DFT results

r2SCAN meta-GGA predicts that an O atom (bonded to 1 In and 2 Ga; 2.99 Å from the defect) at interstitial H (charge -1; as H on metal; nearest metals In at 1.8 Å, In at 2.8 Å, Ga at 3.0 Å, Zn at 3.2 Å and In at 3.3 Å) in reduced-density amorphous InGaZnO4 (ρ = 5.24 g cm⁻³) (remark: such values missed their lab check; a learned potential made the glass; usually not the lowest form at this charge; includes a lasting rearrangement of the glass) has an oxygen-17 quadrupolar coupling C_Q of 4.59 MHz and an electric field gradient asymmetry parameter of 0.24.
r2SCAN with semicore states predicts that an O atom (bonded to 4 In at 2.08 to 2.60 Å) in amorphous In-Ga-Zn oxide (In:Ga:Zn = 2:1:1) (defect-free, quenched sample 7) (remark: such values missed their lab check; a learned potential made the glass) has an oxygen-17 quadrupolar coupling C_Q of 3.68 MHz.
LAK on r2SCAN geometries gives an O atom (bonded to 3 In and 1 Zn; 2.36 Å from the defect) at an O vacancy (charge 0; the missing O was bonded to 3 In; nearest metals In at 2.0 Å, Zn at 2.2 Å, In at 2.4 Å, In at 2.5 Å and In at 2.9 Å) in amorphous In-Ga-Zn oxide (In:Ga:Zn = 5:1:3) (remark: such values missed their lab check; a learned potential made the glass; the structure isn't a minimum in HSE06; it may ionize in a larger cell) an oxygen-17 quadrupolar coupling C_Q of 1.80 MHz.
LAK on r2SCAN geometries gives an O atom (bonded to 4 In at 2.06 to 2.26 Å) in amorphous In-Ga mixed oxide with a molar In-to-Ga ratio of 3:1 (undefected host, quenched structure no. 2) (remark: such values missed their lab check; a learned potential made the glass) an oxygen-17 quadrupolar coupling C_Q of -2.56 MHz.
LAK on r2SCAN geometries predicts that an O atom (bonded to 1 In and 2 Ga; 2.97 Å from the defect) at an O vacancy holding one H (charge +1; as H on metal; the missing O was bonded to 2 In and 1 Ga; nearest metals Ga at 1.8 Å, In at 2.1 Å, In at 2.2 Å, Ga at 3.1 Å and Ga at 3.2 Å) in amorphous In-Ga-Zn-O (In:Ga:Zn = 1:3:2) (remark: such values missed their lab check; a learned potential made the glass) has an oxygen-17 quadrupolar coupling C_Q of 5.43 MHz.
r2SCAN meta-GGA predicts that an O atom (bonded to 1 In and 2 Zn; 3.24 Å from the defect) at an O vacancy (charge +2; the missing O was bonded to 1 In, 1 Ga and 1 Zn; nearest metals In at 2.2 Å, Zn at 2.3 Å, Ga at 2.8 Å, Zn at 3.1 Å and Zn at 3.4 Å) in amorphous In-Ga-Zn-O (In:Ga:Zn = 1:1:4) (remark: such values missed their lab check; a learned potential made the glass) has an oxygen-17 quadrupolar coupling C_Q of 4.33 MHz and an electric field gradient asymmetry parameter of 0.11.
LAK on r2SCAN geometries gives an O atom (bonded to 2 In and 1 Zn; 3.58 Å from the defect) at interstitial H (charge +1; as a hydroxyl; nearest metals Zn at 2.4 Å, In at 2.7 Å, In at 2.7 Å, In at 2.7 Å and Ga at 3.4 Å) in amorphous In-Ga-Zn oxide (In:Ga:Zn = 3:1:2) (remark: such values missed their lab check; a learned potential made the glass) an oxygen-17 quadrupolar coupling C_Q of 2.87 MHz.